crystal; case; method; remark; result
InGaZnO₄ in the amorphous state; "Zn atom (bonded to 4 O; 3.34 Å from the defect) at an O vacancy holding one H (charge +1; as H on metal; the missing O was bonded to 2 In, 1 Ga and 1 Zn; nearest metals Ga at 2.0 Å, In at 2.3 Å, Zn at 2.3 Å, In at 2.4 Å and Zn at 3.3 Å)"; LAK on r²SCAN geometries; "such values missed their lab check; a learned potential made the glass"; ⁶⁷Zn quadrupolar coupling constant C_Q -23.8 MHz
amorphous Ta₂O₅ with one added Ru atom; average of the lowest-energy sites of the cells; PBEsol on r²SCAN geometries; "not checked against measurements; a learned potential made the glass"; "(+3/+4) thermodynamic transition level above the valence band edge 1.17 eV; (+2/+3) thermodynamic transition level above the valence band edge 1.65 eV; (0/+2) thermodynamic transition level above the valence band edge 2.16 eV"
Sc in place of Ga paired with O in place of N at the 180° domain wall on (10-10) in wurtzite GaN; the zigzag inversion boundary IDB*, charge +1, defect at (0.333, 0.667, 0) and (-0.333, 0.333, 0) of the non-polar parent's cell, one defect per 99 Å² of wall; LDA on r²SCAN+rVV10 geometries; "not checked against measurements; uncorrected for its images' field, which can attract the wall"; "domain-wall binding energy of the defect (positive = bound) 0.294 eV; absolute difference in defect energy between the two domains 0.000 eV"
WO₂ adsorbed on Si-terminated t-WSi₂(112); -; rev-vdW-DF2; "this method missed its lab check; the surface itself rearranges"; "energy of adsorption (negative = exothermic) -5.90 eV; energy of formation from W(s), H₂O(g) and H₂(g) -1.58 eV"
*BH₃ + *F → *BH₂ + *HF on Mo(111); -; optB88-vdW//rev-vdW-DF2; not checked against measurements; reaction energy with each species adsorbed separately 1.37 eV
monoclinic P21/c HfO₂ doped with 9.38% Ce on the cation sites; stress-free, Hf₂₉Ce₃O₆₄ SQS supercell, one configuration; GGA-PBEsol; not checked against measurements; computed Eg (counting any defect levels) 2.15 eV
gas-phase oxidative addition Ru(PhEt) + CH3OH → RuH(CH3O)(PhEt); PhEt: ethylbenzene; transition-state theory with Eckart tunneling on PW6B95-D3(BJ)//ωB97X-D3(BJ) (ωB97X-V for some structures); "the same calculation in ωB97M-V missed its lab check on rates; needs a change of spin, so may be far slower; may be far slower at low pressure"; "log10 of the high-pressure-limit rate constant (cm³ molecule⁻¹ s⁻¹) for the singlet pathway at 100 °C -15.6; log10 of the high-pressure-limit rate constant (cm³ molecule⁻¹ s⁻¹) for the singlet pathway at 200 °C -15.6; log10 of the high-pressure-limit rate constant (cm³ molecule⁻¹ s⁻¹) for the singlet pathway at 300 °C -15.6; log10 of the high-pressure-limit rate constant (cm³ molecule⁻¹ s⁻¹) for the singlet pathway at 400 °C -15.5"
trigonal tellurium; chromium interstitial defect (Crᵢ); DD-RSH-CAM; "a lower state may be missing; a charge may not be stable; a further charge may be stable; this method missed its lab check"; highest stable defect charge state 2 e